DFT results

We ran r2SCAN+rVV10 on Al_6/TiO₂(110) (rutile, clean surface) (lowest-energy structure found, unreacted with the surface) (remark: this method missed its lab check; a much lower form counts as reacted only by a slightly stretched bond; includes a change of depth between the clusters; rests on an intact structure that is metastable against reacting with the surface; depends on the slab's thickness) and found that its E_frag (4 + 2 atoms, fragments adsorbed) is -5.48 eV and its E_frag (3 + 3 atoms, fragments adsorbed) is -5.39 eV.
We ran HSE06+D3(BJ)//r2SCAN+rVV10 on Mg_6 supported on Si(100)(2×1)-H, two H per dimer (one on each dimer atom) (lowest-energy structure found, unreacted with the surface) (remark: the same calculation in r2SCAN+rVV10 missed its lab check; includes a change of depth between the clusters; a larger cell may hold a lower, longer shape; rests on an intact structure that is metastable against reacting with the surface) and found that its E_frag (4 + 2 atoms, fragments adsorbed) is 0.26 eV.
We ran HSE06+D3(BJ)//r2SCAN+rVV10 on a 6-atom In cluster on α-cristobalite SiO2(101) with 2.4 OSiMe3 and 2.4 OH per nm² (lowest form found, unreacted with the surface) (remark: the same calculation in r2SCAN+rVV10 missed its lab check; may include a change of the surface itself; includes a change of depth between the clusters) and found that its E_frag (4 + 2 atoms, fragments adsorbed) is 1.94 eV.
We ran GGA-PBEsol on a 6-atom Mg cluster on bare InP(110) (lowest form found, unreacted with the surface) (remark: the same calculation in r2SCAN+rVV10 missed its lab check; a larger cell may hold a lower, longer shape; rests on an intact structure that is metastable against reacting with the surface; the flat form isn't level) and found that its E_frag (4 + 2 atoms, fragments adsorbed) is 1.19 eV.